First-principles data

| formula | space group | theory | remark | net magnetic moment μ [μB per atom] |
|---|---|---|---|---|
| Hg₂SnGeAs₄ | I-4 | r2SCAN+rVV10 | - | 0.00 |
| CoIr2 | Immm | r2SCAN meta-GGA | - | 0.54 |
| ZnNiGeO₄ | Imma | r2SCAN+U | - | 0.00 |
| NiPdGe | P4/nmm | r2SCAN meta-GGA | - | 0.00 |
| Th₂CSb | R-3m | r2SCAN meta-GGA | - | 0.00 |
| Ca₅V₃O₁₃ | P6₃/m | r2SCAN+U | - | 0.00 |
| Li2WO4·H2O | Cc | r2SCAN meta-GGA | - | 0.00 |
| ErPt | P63/mmc | DFT (PBEsol) | 4f moments left out | 0.00 |
| Rb₃Ca₂Br₇ | I4/mmm | r2SCAN+rVV10 | - | 0.00 |
| TaGeSb | P4/nmm | r2SCAN meta-GGA | - | 0.00 |
| Mg₁₀Mn₃O₁₆ | Pmmm | r2SCAN+U | the magnetic order is undecided | 0.10 |
| LiSr₂AsSe | P6₃/mmc | r2SCAN+rVV10 | - | 0.00 |